crystal; case; method; electron affinity χ [eV]; experiment
WZ InAs(10-10); 14.9 Å slab; WC; 4.5; InAs (phase not stated): electron affinity = 4.9 eV (vacuum-cleaved surface)